We ran GFN1-xTB (tight binding) on tetragonal Ru8Si [I4/mmm, tetragonal] (under uniaxial strain of +2.4% in the [110] direction) and found that its atomic volume is 14.4 Å³/atom.
When tetragonal TaV2Ge2 [P4/mbm, tetragonal] (under uniaxial strain of +1% in the [100] direction) is calculated with MACE-MPA-0 (machine-learned potential), the atomic volume is 14.9 Å³/atom.
When tetragonal Ti5Mn4Cu [P4/mmm, tetragonal] is calculated with MACE-MPA-0 (machine-learned potential), the atomic volume is 13.4 Å³/atom.
We ran DFT (PBEsol) on hexagonal NbAg2 [P6/mmm, hexagonal] and found that its atomic volume is 16.7 Å³/atom.